Crystal, Space group, Case, Functional, Result
tin cadmium oxide (SnCdO2), No. 99, at the lattice parameters of SnMgO2, r²SCAN+D3(BJ), nearest-neighbor distance averaged over all atoms 2.170 Å; mean distance d_avg of the 4 nearest atoms from the Cd site 2.231 Å
CoCl2, -, "sheet, -0.75% uniaxial strain along a shortest lattice vector", GGA-PBEsol, nearest-neighbor distance averaged over all atoms 2.381 Å; thickness t measured between outermost atomic centres 2.670 Å; shortest Co–neighbor distance in the first coordination shell 2.381 Å; distance from Co to its farthest first-shell neighbor 2.389 Å; in-plane lateral strain 0.578 %
In5P2As3, R3m, "+1.5% biaxial strain in the (11-20) plane, other dimensions held", GGA-PBEsol, nearest-neighbor distance averaged over all atoms 2.607 Å; shortest P–neighbor distance in the first coordination shell 2.579 Å; distance from P to its farthest first-shell neighbor 2.612 Å
K3Mo2O7I, No. 194, at the lattice parameters of K3Mo2O7Br, GGA-PBEsol, nearest-neighbor distance averaged over all atoms 2.122 Å; mean distance d_avg of the 26 nearest atoms from the I site 3.753 Å